First-principles data

Within r2SCAN, Li2RhO3 in C2/m (remark: the magnetic order is undecided) is found to have a magnetic moment of 0.2 μB per atom.

Within HSE06+D3, CuBe2GaTe4 in I-4 is found to have a magnetic moment of 0.0 μB per atom.